Simulation summary

r2SCAN run on NdOs2Si2 [No. 139] finished: average Nd Bader charge = 1.65 e, average Os Bader charge = -1.46 e, average Si Bader charge = 0.63 e
r²SCAN+rVV10 run on C12H12N4S2 [No. 2] finished: average C Bader charge = 0.23 e, average H Bader charge = 0.21 e, average N Bader charge = -1.32 e, average S Bader charge = -0.01 e